Simulation summary

| compound | space group | method | electronic DOS in a window of about ±0.4 eV centered on the Fermi energy [states/eV per atom] |
|---|---|---|---|
| tetragonal CMo2NTi2 | I-4m2 | PBEsol | 0.697 |